- AuCaBa2 (R3m): PET-MAD-S 1.6 (machine-learned potential) lowest zone-center optical phonon frequency (negative if imaginary) 29.45 cm^-1